First-principles data

r²SCAN gives Ti3Co2Cu (P4/mmm) a site moments (Co) of 1.47 μB and a site moments (Cu) of -0.09 μB.

r2SCAN+rVV10 gives RbNpSnTe3 (P21/m, No. 11) a site moments (Np) of 3.83 μB.

r²SCAN predicts that ScTi3Co4 (P4/mmm) has a site moments (Sc) of -0.24 μB and a site moments (Co) of 1.37 μB.

r²SCAN predicts that CoIr (I41/amd, No. 141) has a site moments (Co) of 1.86 μB and a site moments (Ir) of 0.14 μB.

r2SCAN+rVV10 predicts that AmAt3 (R-3, No. 148) has a site moments (Am) of 6.24 μB and a site moments (At) of -0.13 μB.

r2SCAN+U predicts that Ba3Fe2TiO9 (P-3m1, No. 164) has a site moments (Ti) of -0.03 μB.

r²SCAN gives La2RhPtSi4 (Amm2, No. 38) a site moments (Rh) of 0.37 μB and a site moments (Pt) of 0.16 μB.

r²SCAN gives Ag6ReF12 (R-3, No. 148) a site moments (Ag) of -0.15 μB and a site moments (Re) of 1.13 μB.

r²SCAN predicts that Am2CmN3 (P-3m1, No. 164) has a site moments (Am) of 5.62 μB and a site moments (Cm) of 6.49 μB.

r²SCAN predicts that Y4RhIr (C2/c, No. 15) has a site moments (Rh) of -0.04 μB.

r2SCAN+U gives CuHgZnF6 (C2/c, No. 15) a site moments (Cu) of 0.80 μB.

r²SCAN predicts that CaCu3Ru4O12 (Im-3) has a site moments (Cu) of -0.40 μB, a site moments (Ru) of 0.94 μB and a site moments (O) of 0.10 μB.